When an O atom (bonded to 1 In and 2 Ga; 2.91 Å from the defect) at an O vacancy holding one H (charge +1; as H on metal; the missing O was bonded to 1 In, 1 Ga and 1 Zn; nearest metals Zn at 1.8 Å, In at 2.0 Å, Ga at 2.8 Å, Zn at 3.0 Å and Zn at 3.3 Å) in a-InGaZnO4 at a low density of 5.24 g/cm³ is calculated with r²SCAN (remark: such values missed their lab check; a learned potential made the glass; the structure isn't a minimum in HSE06), the NQCC C_Q for ¹⁷O is 5.31 MHz and the η (EFG) is 0.69.